A surface N atom (bonded to 4 Ta, and to Si of the adsorbate; 0.2 Å above the adsorbate-free surface's top heavy atom) beside intact adsorbed trisilylamine on clean (100) facet of the cubic polymorph of TaN (distorted structure) (0.65 nm⁻² coverage) was studied in PBEsol ΔSCF on r²SCAN+rVV10 geometries (remark: its lab check passed, but had no case like this; the thin slab distorts; the surface is metastable, as it has a lower form; the slab is probably too thin, so it may be 0.4 eV off; at best metastable, as a reacted form is lower; a bond of the surface opens), where its core-level N 1s binding energy (from the Fermi level, calibrated to one measured line) equals 398.12 eV and its core-level N 1s binding-energy shift (relative to the substrate's own line) equals -0.51 eV.
Within r²SCAN ΔSCF on r²SCAN+rVV10 geometries, an N atom (in C8H17Cu2N2; bonded to 2 C and Cu; one of 2 alike) of the adsorbed product of the step O-H* + [Cu(iPr-amd)]2 → O-Cu2(iPr-amd)* + HiPr-amd (iPr-amd = N,N'-diisopropylacetamidinato) on hydroxylated α-Al2O3(0001), with 15.3 bridging OH per nm² (coverage 0.73 per nm²) (remark: its lab check passed, but had no case like this; the product may have lower forms) is found to have a core-level N 1s binding energy (from the vacuum level of the adsorbate-free surface, calibrated to one measured line) of 402.43 eV.
An N atom (bonded to 2 C and Sn; one of 2 alike) of intact adsorbed Sn(NMe2)4 on fluorinated monoclinic HfO2(-111), with 18.3 F per nm² (coverage 0.76 per nm²) was studied in r²SCAN ΔSCF on r²SCAN+rVV10 geometries (remark: its lab check passed, but had no case like this; the surface is metastable, as it has a lower form; a bond of the surface opens), where its core-level N 1s binding energy (from the vacuum level of the adsorbate-free surface, calibrated to one measured line) equals 405.63 eV.
Within RPBE ΔSCF on r²SCAN+rVV10 geometries, an N atom (in C2H6N; bonded to 2 C, and to Si and Ni of the surface) of reacted Ta(NMe2)5 (split into C8H24N4Ta (on Ni and Si) and C2H6N (on Ni and Si)) on clean NiSi(010) (Pnma setting, b the shortest axis) (0.44 nm⁻² coverage) (remark: its lab check passed, but had no case like this; the thin slab distorts; the surface is metastable, as it has a lower form; other products may be lower) is found to have a core-level N 1s binding energy (from the Fermi level, calibrated to one measured line) of 398.92 eV.